Compound & Symmetry & System & experiment & Functional & Remark & Result \\
\hline
GeSi$_{5}$ & P3m1, No. 156 & - & - & HSE06@PBE & - & calculated smallest direct gap 2.131 eV \\
Pd$_{2}$TeSe$_{3}$ & - & atomically thin sheet & - & DFT (PBEsol) & doubtful: it includes the strain energy of another functional's geometry & formation energy -0.19 eV per atom \\
Zr3CN & R3c & - & - & PET-OMAD-S (machine-learned potential) & - & formation energy -1.20 eV per atom \\
silver chromium disulfide (11$\bar{2}$0) & R3m, No. 160 & 3.5 Å thick film & - & SevenNet-0 (machine-learned potential) & - & surface energy 0.27 J/m² \\
rubidium fluoride (001) & Fm$\bar{3}$m, No. 225 & 8.2 Å thick film & bulk RbF (rock salt, Fm-3m): band gap 10.3 eV (mostly low-temperature values) & DFT-LDA & - & calculated band gap 5.13 eV \\
SrRu$_{2}$As$_{2}$ (100) & I4/mmm, No. 139 & 8.3 Å thick film & - & DFT (PBE) & - & work function 3.97 eV \\
Li3NbTeS3 & R3m & - & - & DFT (PBEsol) & - & mean electron effective mass 1.70 electron masses \\
Ag$_{2}$CuSb (010) & Pmn2$_{1}$, No. 31 & 10.3 Å thick film & - & PBE+D3(BJ) & - & work function 4.45 eV \\